Calculated properties

With PBEsol, we obtain for nickeline (NiAs) (space group P63/mmc) (at 15 GPa) (remark: without LO-TO splitting) a highest optical phonon frequency at Γ of 347 cm-1.

Calculations on zirconium vanadium carbide (ZrVC2) (space group P4/mmm, #123) with r2SCAN yield a volume of 11.1 A^3/atom.

Calculations on B2 ScRu (space group Pm-3m, #221) ((001) biaxial strain, ε = -0.5%) with PBEsol yield a resistivity–mean free path product in the basal plane of 6.299 10⁻¹⁶ Ω m², a ρλ along the c-axis of 6.300 10⁻¹⁶ Ω m², a strain energy E_s of 0.648 meV per atom and a direction-averaged in-plane stress σ_ip (positive for tension) of -1.383 GPa.

Calculations on body-centered cubic Rb ((001) biaxial strain, ε = +0.8%) with r2SCAN (remark: doubtful: the k-mesh, or the interpolation on it, may be too coarse) yield an electrical resistivity at 300 K of 5.0 μΩ·cm. As measured, unstrained Rb (bcc, Im-3m) has a resistivity of 13.1 μΩ cm (298 K).